formula & symmetry & case & functional & remark & result \\
\hline
SrRuRhP2 & I-4m2 & - & r2SCAN & - & electronic DOS in a window of about ±0.4 eV centered on the Fermi energy 0.316 states/eV per atom \\
Hf1 Ir1 Rh2 & P4/mmm & neutral rhodium antisite on the hafnium site (Rh$_{Hf}$), 32-atom cell & r2SCAN+D3(BJ)-ATM & - & electronic DOS in a window of about ±0.4 eV centered on the Fermi energy 0.774 states/eV per atom \\
La1 P1 Sc1 & I4/mmm & - & PBEsol & - & electronic DOS in a window of about ±0.4 eV centered on the Fermi energy 1.213 states/eV per atom; polycrystalline shear modulus in the Voigt-Reuss-Hill approximation 29.97 GPa; aggregate Young's modulus Y (VRH) 79.23 GPa; elastic modulus C$_{11}$ 113.6 GPa; elastic modulus C$_{12}$ 49.00 GPa; elastic modulus C$_{13}$ 55.45 GPa \\
Ni5O8 & R-3m & F substituting for O (3-fold site), 1 in 16 & r2SCAN & - & electronic DOS in a window of about ±0.4 eV centered on the Fermi energy 0.367 states/eV per atom; spin polarization around the Fermi energy 45.84 %; total magnetization of the cell 8.948 μ_B; maximum local spin moment 1.637 μ_B \\
C1 S1 Ti3 & Cmcm & neutral interstitial oxygen (O$_{i}$), 30-atom cell & r2SCAN & - & electronic DOS in a window of about ±0.4 eV centered on the Fermi energy 0.429 states/eV per atom \\
Y3Ni6Al2 & Im-3m & La substituting for Y, 1 in 12 & HSE06 & - & electronic DOS in a window of about ±0.4 eV centered on the Fermi energy 0.431 states/eV per atom \\
C1 Hf3 N4 Zr2 & I4/mmm & - & r2SCAN & doubtful & electronic DOS in a window of about ±0.4 eV centered on the Fermi energy 0.255 states/eV per atom \\
Au1 Hf4 Ir1 Si4 & P4/m & - & HSE06 & - & electronic DOS in a window of about ±0.4 eV centered on the Fermi energy 0.307 states/eV per atom \\